| Compound | Space group | Functional | Remark | Result |
|---|---|---|---|---|
| PdNi2Al | P4/mmm, No. 123 | PBEsol+DMFT | - | largest lasting moment of a d shell in the paramagnet 0.221 μB; largest instantaneous moment of a d shell 1.006 μB; mass enhancement of the quasiparticles 1.830 |
| C4H4I2HgN2 | C2/c, No. 15 | MS-PBEl | doubtful: it includes the strain energy of another functional's geometry | energy of formation 0.0 eV/atom |